gas-phase dissociation AlCl2(NMe3)⁺ → AlCl(NMe3)⁺ + Cl by ωB97M-V//ωB97X-D3(BJ) (remark: not checked against measurements) => dissociation energy (T = 0 K) 4.93 eV
polar Pca2₁ ZrO2 with cation-site La and anion-site H fractions of 6.25% and 3.12% respectively, fully relaxed, single Zr30La2O62H2 SQS by DFT (PBEsol) (remark: not checked against measurements) => average high-frequency dielectric constant ε∞ 5.50
amorphous InGaZnO_x (In/Ga/Zn molar ratio 3/1/2), 11 O atoms (those within 4 Å of the defect) at interstitial H (charge -1; as H on metal; nearest metals In at 1.7 Å, Ga at 2.9 Å, In at 3.0 Å, In at 3.4 Å and In at 3.4 Å) by DFT (r2SCAN) (remark: not checked against measurements; a learned potential made the glass; usually not the lowest form at this charge; without the cell's charged background, about 0.2 eV higher per unit of positive charge) => mean O 1s ΔBE (initial state, same atoms, defective minus defect-free) -0.03 eV
acetic acid adsorbed on hydroxylated hexagonal La2O3(0001), with 10.0 OH per nm², adsorbed without dissociation, 0.83/nm² by rev-vdW-DF2//r2SCAN+rVV10 (remark: not checked against measurements; one of several forms of this termination; the surface is metastable, as it has a lower form; at best metastable, as a reacted form is lower in r2SCAN+rVV10; a bond of the surface opens) => E_ads (negative for stable adsorption) -0.66 eV